## diamond cubic silicon, substitutional tantalum impurity (TaSi), charge +1, Ta relaxed off the site
DFT-r2SCAN results
Ta off-centering distance d_off: 0.81 Å